{"compound": "Na5CoF8", "space_group": "#65", "method": "r2SCAN+U", "density of states effective mass for electrons [mₑ]": 12, "CB effective density of states at room temperature [cm⁻³]": 9.8e+20, "energy of the next same-spin conduction band above the lowest conduction band [eV]": 0.11, "energy of the opposite-spin conduction band minimum above the CBM [eV]": 4.16, "hole mass [mₑ]": 32, "density of states effective mass of holes [mₑ]": 13}
{"compound": "SrY2O4", "space_group": "#63", "method": "r²SCAN", "density of states effective mass for electrons [mₑ]": 0.79, "CB effective density of states at room temperature [cm⁻³]": 1.8e+19, "splitting between the lowest and second-lowest conduction bands [eV]": 0.24, "hole mass [mₑ]": 3.0, "density of states effective mass of holes [mₑ]": 6.8, "effective valence band density of states (300 K) [cm⁻³]": 4.4e+20}
{"compound": "AcScIrO6", "space_group": "P312", "method": "r²SCAN", "density of states effective mass for electrons [mₑ]": 17, "CB effective density of states at room temperature [cm⁻³]": 1.7e+21, "energy of the next same-spin conduction band above the lowest conduction band [eV]": 0.03, "hole mass [mₑ]": 4.5, "density of states effective mass of holes [mₑ]": 4.1, "effective valence band density of states (300 K) [cm⁻³]": 2.1e+20}
{"compound": "Ra2PoF8", "space_group": "#44", "method": "r²SCAN", "density of states effective mass for electrons [mₑ]": 6.1, "CB effective density of states at room temperature [cm⁻³]": 3.8e+20, "splitting between the lowest and second-lowest conduction bands [eV]": 0.82, "hole mass [mₑ]": 4.1, "density of states effective mass of holes [mₑ]": 6.1, "effective valence band density of states (300 K) [cm⁻³]": 3.8e+20}